DFT results

Sn3Si13 (Cm), Co substituting for Si (site 5 of 13), 1 in 26 by DFT-LDA (remark: doubtful: it includes the strain energy of another functional's geometry) → substitution energy 1.06 eV
monoclinic Ag3 Co2 Cu2 (Cm), neutral antisite Ag on the Co sublattice (Ag_Co) (next to 5 Ag, 2 Co and 5 Cu), 35-atom simulation cell, with respect to the elemental phases by SCAN+rVV10 (remark: doubtful: it includes the strain energy of another functional's geometry) → formation energy -0.72 eV
trigonal Ge5 Sn1 (P-3m1) by WC (remark: doubtful) → density of states within about 0.4 eV of the Fermi level 0.138 states/eV per atom
SrNiGa3 (I4mm), (100) surface, 6.4 Å film by DFT (PBEsol) → density of states within about 0.2 eV of the Fermi level 0.677 states/eV per atom
monoclinic ordered In0.5Al0.5N (Cm), substitutional B on the Al site (B_Al) (site 2 of 3), 1 of 8 replaced by hybrid DFT (HSE06) → computed widest gap near the Fermi level 2.304 eV, computed gap between filled and empty levels 2.304 eV; vs lab value: In0.5Al0.5N (alloy, wurtzite, P63mc): optical gap 2.56 eV (film, sputtered on sapphire, degenerate n-type 10^20-10^21 cm-3, Burstein-Moss shifted)
trigonal Al1 C1 N1 Si1 (P3m1), substitutional Sn on the Si site (Sn_Si), 1 of 18 replaced by DFT (PBEsol) → computed widest gap near the Fermi level 3.142 eV, computed gap between filled and empty levels 3.142 eV
Sc8GeAs5 (I-4), Y substituting for Sc (site 2 of 2), 1 in 16 by DFT (PBEsol) → density of states within about 0.4 eV of the Fermi level 0.842 states/eV per atom
tetragonal B2 Ge1 V5 (I4/mcm), neutral O interstitial (O_i), 32-atom simulation cell by DFT (r2SCAN) → largest shift of a host atom 0.057 Å